| Formula | System | Functional | Remark | Energy barrier measured from the isolated adsorbed reactants [eV] |
|---|---|---|---|---|
| reaction Ru(C6H6)(chd)* + O* → Ru(C6H6)* + cyclo[CH(O)CH2CH2CHCHCH]* on Ru(10-15) | chd: 1,3-cyclohexadiene | optB88-vdW//rev-vdW-DF2 | the same calculation in rev-vdW-DF2 missed its lab check; only an estimate, as no saddle converged | 1.79 |
| surface step CHCHO* + O* → CHCO* + OH* on the (111) face of molybdenum | - | RPBE//rev-vdW-DF2 | - | 1.55 |